First-principles data

* anatase TiO<sub>2</sub> co-doped with 1 Dy on Ti and 1 F on O sites per 16 formula units, most favorable arrangement found, cell and ions relaxed, space group Pm, axes referred to ideal anatase, a ≤ b: r²SCAN+rVV10 (remark: not checked against measurements; functionals give different space groups; the cell is polar, so this may be a frozen ferroelectric's response; includes local shifts around the defects) P<sub>ion</sub> (formal charges) 2.2 μC/cm2